Calculated properties

crystal  space group  system  theory  remark  result
monoclinic HfO2  P21/c  interstitial Li  HSE06  -  distance from the Li atom to its nearest neighbour, O (charge +1) 1.83 Å; distance from the Li atom to its nearest neighbour, O (charge 0) 1.83 Å
ZnInGaO4  R3m, No. 160  Li at the In position (LiIn)  HSE06  this charge state isn't settled  distance from the Li atom to its nearest neighbour, O (charge -2) 2.21 Å; displacement of the Li atom from the lattice site (charge -2) 0.06 Å